## H adatom on clean Ru(10-10), adsorbate loading of 1.09 per nm²
rev-vdW-DF2 results
shortest H-Ru bond length between adsorbate and surface: 1.87 Å